DFT results

- KLiTa2O6 (space group R32), at 8 GPa: BLYP calculated smallest direct gap 2.876 eV
- silicon-XII: hybrid DFT (HSE06) calculated bandgap 0.21 eV [measured: Si (diamond structure, Fd-3m): band gap 1.12 eV]
- In2Ag (space group R3m): vdW-DF-cx (remark: doubtful: it includes the strain energy of another functional's geometry) E_form 0.05 eV atom⁻¹
- Bi2VMn (space group P-3m1): DFT-PBE calculated bandgap 0.00 eV
- C5Si (space group P3m1), -0.75% biaxial strain in the (0001) plane: DFT-PBEsol ε_s 8.0
- SiGe3 (space group P3m1), +1% biaxial strain in the (0001) plane: DFT-PBEsol perpendicular strain ε_⊥ along the (0001) normal -0.343 %
- Hf7CN6 (space group R-3m), +1% biaxial strain in the (0001) plane: PET-OMat-S (machine-learned potential) volume per atom 11.9 Å³/atom
- FeB-type titanium monoboride, -2% biaxial strain in the (001) plane: DFT-PBEsol electronic DOS in a window of about ±0.2 eV centered on the Fermi energy 0.494 states/eV per atom, energy relative to the unstrained structure 16.50 meV atom⁻¹, mean in-plane normal stress in the tension-positive convention -11.94 GPa
- ZnMg3Te4 (space group P-43m), -2% biaxial strain in the (111) plane: TPSS volume per atom 32.1 Å³/atom
- Ge3Si3N8 (space group Pm): DFT-PBEsol volume per atom 11.5 Å³/atom
- ZnBeSeTe (space group P3m1), +3% biaxial strain in the (0001) plane: MACE-MPA-0 (machine-learned potential) energy relative to the unstrained structure 14.93 meV atom⁻¹, mean in-plane normal stress in the tension-positive convention 3.321 GPa
- Sr2CdFeO4 (space group I4/mmm), -0.8% biaxial strain in the (100) plane: PET-OMat-S (machine-learned potential) volume per atom 14.8 Å³/atom
- W2Ta2S5Se3 (space group Pm): PBE+D3(BJ) E_form -0.90 eV atom⁻¹
- VNb4TaN6 (space group P-6), -1% uniaxial strain along [1-100]: DFT-PBEsol electronic DOS in a window of about ±0.4 eV centered on the Fermi energy 0.222 states/eV per atom, energy relative to the unstrained structure 1.493 meV atom⁻¹, applied uniaxial stress (σ > 0 for tension) -4.176 GPa
- ZrAl6SrO12 (space group C2), -1% biaxial strain in the (100) plane: DFT-PBE CBM effective mass 2.05 m_e
- Sn3HfS2Se6 (space group P3m1), +1.6% biaxial strain in the (0001) plane, other dimensions held: DFT (LDA) hole effective mass (harmonic mean over directions) 0.539 m_e, energy relative to the unstrained structure 5.555 meV atom⁻¹, mean in-plane normal stress in the tension-positive convention 2.262 GPa
- Pb2SnTiO6 (space group P4mm): DFT-PBE CBM effective mass 0.46 m_e
- GaAl4P5 (space group I-4m2), -0.5% biaxial strain in the (001) plane: DFT-PBE wavenumber of the lowest-lying optical phonon at the Brillouin zone centre (negative if imaginary) 85.97 cm^-1, mean high-frequency relative permittivity 8.595, long-wavelength index of refraction (isotropic average) 2.932
- indium monoselenide, sheet, -1.5% biaxial strain in its plane: MS2 calculated bandgap 2.31 eV
- AgO4I (space group I-42m): r2SCAN+rVV10 hole effective mass (harmonic mean over directions) 1.916 m_e
- MoSSe (space group P-3m1): WC calculated smallest direct gap 1.585 eV
- CoIrAl2 (space group Fm-3m): PW91 electronic DOS in a window of about ±0.2 eV centered on the Fermi energy 0.415 states/eV per atom, average electron speed at the Fermi level 3.382 10⁵ m/s
- In3Al3N4As2 (space group P3m1), -1.5% biaxial strain in the (0001) plane: DFT (r2SCAN) perpendicular strain ε_⊥ along the (0001) normal 1.033 %
- tetragonal perovskite barium titanate, -2.4% biaxial strain in the (110) plane: DFT (r2SCAN) (remark: doubtful) hole effective mass (harmonic mean over directions) 1.194 m_e